[PW91] Zn₃MgLa₄ in #229 (remark: doubtful: it includes the strain energy of another functional's geometry): alloy formation enthalpy from the Pm3̄m parent compounds LaZn and LaMg = 21.82 meV/atom